Calculated properties

gaseous Co(acac)(C2H4)⁻, doublet, anion of: (acetylacetonato)(ethylene)cobalt by ωB97M-V//ωB97X-D3(BJ) -> electronic energy of the quartet relative to the doublet 0.33 eV